Computed values

According to DFT-PBEsol, rhombohedral ordered Na$_{0.5}$Li$_{0.5}$TaO$_{3}$ (R3, rhombohedral) (remark: doubtful: it includes the strain energy of another functional's geometry) has a mixing energy relative to LiTaO$_{3}$ and NaTaO$_{3}$ in the R3c structure of 16.94 meV per atom.